Calculated properties

Within r2SCAN+rVV10, the Nb monomer at an A step (square microfacet) on Ir(111) is found to have a shortest distance to an Ir atom at the bottom of the step of 2.49 Å, a net Bader charge at the bottom of the step of 1.36 e and a magnitude of the Hirshfeld spin moment at the step's foot of 0.00 μB.